Calculated properties

Within r2SCAN+rVV10, the reaction SiMe3(NMe2) → C5H14NSi* + H* (by C-H scission, with the H going to the surface's N; SiMe3(NMe2) = (dimethylamino)trimethylsilane) on TiN (100), bare (1.16 nm² surface unit cell) is found to have a transition-state Bader charge of the reacting Ti atom of 1.87 e, a transition-state Bader charge of the reacting N atom of -1.74 e, a transition-state Bader charge of the reacting C atom of -1.20 e and a transition-state Bader charge of the reacting H atom of 0.35 e.